With r2SCAN meta-GGA, we obtain for H4 K1 Na3 in I4/mmm a number of 3p electrons per potassium atom in filled states of 6.0, a normalized first moment of the occupied K 3p projected density of states about the VBM of -12.44 eV, a number of 1s electrons per hydrogen atom in filled states of 1.6 and a normalized first moment of the occupied H 1s projected density of states about the VBM of -0.74 eV. With r2SCAN+rVV10, we obtain for Be1 Br4 Li1 Rb1 in P2_1/m a computed electronic band gap of 4.81 eV. With r2SCAN meta-GGA, we obtain for Co1 Fe1 Sc1 Zr1 in P4mm an average interband ε₂ between 800 and 2500 nm of 29. Calculations on Ba1 I1 N1 Sr1 in R-3m with r2SCAN+rVV10 yield a conduction-band effective mass of 0.55 m_e.